Computed values

compound & case & theory & remark & result \\
\hline
W(110) with 5.3 Cl per nm² on its terrace & etch step *WCl3 + *Cl → WCl4(g) (the W is an adatom, and takes Cl from the terrace), 1.13 nm² cell & r2SCAN+rVV10 & not checked against measurements & ΔE to the adsorbed final state, prior to desorption 0.48 eV \\
amorphous SiO$_{2}$ with 4.1 OH per 100 Å² of surface & reaction O-[C4H12NSi]* + MoOCl4 → O-MoCl4(O[C4H12NSi])* at a full inhibitor layer of bis(dimethylamino)dimethylsilane (bound by SiMe2(NMe2)2 + H* → SiC4H12N* + C2H7N; 2.1 per nm²), 1.45 nm² supercell & rev-vdW-DF2//r2SCAN+rVV10 & not checked against measurements; one patch of a glass that a learned potential made; the slab has a lower form & E(adsorbed products) − E(separated reactants) 0.08 eV \\
the reaction SiHF2* → SiF2* + H* on Ir(211) & - & r2SCAN+rVV10//rev-vdW-DF2 & not checked against measurements & energy of reaction with all species adsorbed separately -1.51 eV \\
amorphous Si3N4 with 4.3 NH2 and 4.3 NH per nm² & etch step (*N)3SiF + HF(g) + H2O(g) → (*N)2SiF2 + *NH + H2O(g) (HF breaking the Si-N back bond, with H2O as the proton's relay), reactant-state bonds at one Si centre: r(Si–F) = 1.59 Å, r(Si–N) = 1.73/1.76/1.78 Å, cell area = 1.16 nm² & ωB97M-V//r2SCAN+rVV10 & not checked against measurements; its edge-sharing tetrahedra may be unusually reactive; one patch of a glass that a learned potential made; one site of one small amorphous model; the surface is metastable, as it has a lower form & reaction energy at infinite separation of both reactants and products -0.45 eV \\
bare (0001) face of ruthenium & reaction [C2H5O]* + Hf(MeCp)2Me(OMe) → Me* + [C2H5O]Hf(MeCp)2(OMe) (Hf(MeCp)2Me(OMe) = methoxo(methyl)bis(methylcyclopentadienyl)hafnium) at a full inhibitor layer of ethanol (bound by EtOH → C2H5O* + ½ H2; 5.7 per nm²), less one molecule per cell,, 1.57 nm² supercell & optB88-vdW//r2SCAN+rVV10 & not checked against measurements; the separated products may be too high & reaction energy including product desorption, relative to the separated reactants 0.41 eV \\
decomposition of surface-bound CH$_{3}$C(CH)O to surface-bound CH$_{3}$CCH and oxygen adatom on Mo(110) & - & RPBE//rev-vdW-DF2 & not checked against measurements & energy of reaction with all species adsorbed separately -2.24 eV \\
the reaction NiCp(NO)* → Ni(Cp)* + NO* on Al/Ni-terminated NiAl(110) & - & optB88-vdW//rev-vdW-DF2 & this method puts whole depositions too far uphill & energy of reaction with all species adsorbed separately 0.06 eV \\
Al(N(CH$_{3}$)$_{2}$)* decomposition to Al* and N(CH$_{3}$)$_{2}$* on aluminum-terminated Al$_{3}$Ti(110) & - & optB88-vdW//rev-vdW-DF2 & this method puts whole depositions too far uphill & energy of reaction with all species adsorbed separately -0.19 eV \\
SiI$_{2}$CH$_{2}$CHCH$_{2}$* -> SiICH$_{2}$CHCH$_{2}$* + I* on PtSi(011) with Si termination, in the b < a < c setting & - & optB88-vdW//rev-vdW-DF2 & not checked against measurements & energy of reaction with all species adsorbed separately -0.39 eV \\
Ni(CH$_{2}$CHCH$_{2}$)(a) → Ni(a) + CH$_{2}$CHCH$_{2}$(a) on the NiSi$_{2}$(111) surface terminated by Si & - & r2SCAN+rVV10//rev-vdW-DF2 & this method puts whole depositions too far uphill & energy of reaction with all species adsorbed separately 0.30 eV \\
bare C54-TiSi2(001) & reaction HfCp2Cl2 → Hf(C5H5)2Cl* + Cl* (HfCp2Cl2 = dichlorobis(cyclopentadienyl)hafnium), 1.57 nm² cell & rev-vdW-DF2//r2SCAN+rVV10 & not checked against measurements; the slab has a lower form & E(adsorbed products) − E(separated reactants) -1.81 eV \\
SiF$_{2}$N(CH$_{3}$)$_{2}$* → SiFN(CH$_{3}$)$_{2}$* + F* on the Si-terminated TaSi$_{2}$(10$\bar{1}$2) surface & - & RPBE//rev-vdW-DF2 & not checked against measurements & energy of reaction with all species adsorbed separately 0.57 eV \\
decomposition of surface-bound CCHCHC to surface-bound CCHCC and hydrogen adatom on Rh(211) & - & RPBE//rev-vdW-DF2 & not checked against measurements & energy of reaction with all species adsorbed separately 0.71 eV \\
mono-H-terminated Si(100)-(2×1) (one H bonded to each dimer atom) & etch step (*Si)SiH3 + *Si-H → *Si-*Si + SiH4(g), where the two that stay were already bonded before the step (SiH4 leaving, with a neighbour's H; once the site has reacted with 2 H2), 1.18 nm² surface cell & HSE06-D3(BJ)//r2SCAN+rVV10 with a CCSD(T) cluster correction & r2SCAN+rVV10 missed its lab check on desorption & ΔE$_{rxn}$ including desorption of the products 1.80 eV \\
fluorinated α-Al2O3(0001), with 15.3 bridging F per nm² & etch step *AlF3 + *O + HF(g) + HF(g) → *AlF3-F + *O-H + HF(g) (HF splitting its H-F bond over AlF3 and O, with a second HF as the proton's relay), 1.37 nm² surface cell & RPBE//r2SCAN+rVV10 & not checked against measurements; a surface atom is also pulled from its site & reaction energy at infinite separation of both reactants and products 0.26 eV; energy change from the separated reactants to the products as adsorbed, desorption not included 0.28 eV; desorption energy of the volatile product -0.02 eV \\
CH$_{3}$NCH(O)O* fragmentation step giving CH$_{3}$N* + HCOO* on an Cu(111) slab & - & r2SCAN+rVV10//rev-vdW-DF2 & not checked against measurements & energy of reaction with all species adsorbed separately -1.04 eV \\
amorphous InGaZnO$_{4}$ with 6.9 OH per 100 Å² of surface & reaction MoO2Cl2 → MoO2Cl* + Cl*, 1.16 nm² supercell & optB88-vdW//r2SCAN+rVV10 & not checked against measurements; one patch of a glass that a learned potential made; the slab has a lower form & E(adsorbed products) − E(separated reactants) -2.21 eV \\
bare TiN(100) & reaction MoCl5 → MoCl4* + Cl* at a full inhibitor layer of butylphosphonic acid (bound by BuPO3H2 → PC4H10O3* + ½ H2; 5.6 per nm²), less one molecule per cell,, 1.78 nm² cell & r2SCAN+rVV10 & not checked against measurements; a product has no bond to the surface, and might desorb & E(adsorbed products) − E(separated reactants) -2.10 eV \\
dissociation of adsorbed CH$_{3}$Cl into adsorbed CH$_{3}$ and Cl on the Ni/Si-terminated NiSi(111) surface & - & RPBE//rev-vdW-DF2 & not checked against measurements & energy of reaction with all species adsorbed separately -2.44 eV \\
otherwise Cl-covered Ge(001)-2×1 & reaction BH3(g) → BH2* + H* (dissociative adsorption) at the two atoms of one dimer (bare Ge and bare Ge), 2.56 nm² cell & rev-vdW-DF2//r2SCAN+rVV10 & not checked against measurements; other bonds change too & reaction energy with the separated reactants as the zero of energy, to the product -1.34 eV \\
otherwise H-covered AlN(0001) & reaction NH2* + H* → NH3(g) (recombinative desorption) at two neighbouring top atoms (Al-NH2 and Al-H), H on three top atoms in four, 1.00 nm² cell & rev-vdW-DF2//r2SCAN+rVV10 & not checked against measurements; the path was followed in a higher electronic state; the surface rearranged as it relaxed & reaction energy (to the adsorbed products, before desorption) 1.84 eV; E$_{des}$ of the gas-phase product 2.07 eV \\
SiClF* → SiF* + Cl* on the Si-terminated Mo$_{5}$Si$_{3}$(110) surface & - & RPBE//rev-vdW-DF2 & not checked against measurements & energy of reaction with all species adsorbed separately -0.08 eV \\
Al(CH$_{3}$)Cl$_{2}$* -> Al(CH$_{3}$)Cl* + Cl* on γ-TiAl(110) with Al termination & - & RPBE//rev-vdW-DF2 & this method puts whole depositions too far uphill & energy of reaction with all species adsorbed separately 0.15 eV \\
decomposition of surface-bound CHCCHCO to surface-bound CCCHCO and hydrogen adatom on Co(0001) & - & optB88-vdW//rev-vdW-DF2 & not checked against measurements & energy of reaction with all species adsorbed separately 0.36 eV \\